First-principles data

HBr* on Si-terminated t-MoSi<sub>2</sub>(112)
functional: rev-vdW-DF2
Br-H bond length of the adsorbed species: 1.47 Å